Simulation summary

## Sr$_2$TeF$_2$ (space group #164)
hybrid DFT (HSE06) results
calculated lowest direct bandgap: 2.63 eV

## Li$_2$GeN$_2$ (space group #14)
hybrid DFT (HSE06) results
calculated lowest direct bandgap: 4.22 eV
calculated E$_g$^SOC: 4.20 eV

## RbLiCd$_3$S$_4$ (space group #8)
r2SCANh results
calculated lowest direct bandgap: 2.70 eV
calculated E$_g$^SOC: 2.68 eV
theoretical density: 4.16 g cm⁻³
formation energy with respect to competing phases: 10 meV per atom

## Li2PdP2O7 (space group Imma)
hybrid DFT (HSE06) results
calculated lowest direct bandgap: 3.16 eV
theoretical density: 3.19 g cm⁻³
formation energy with respect to competing phases: -20 meV per atom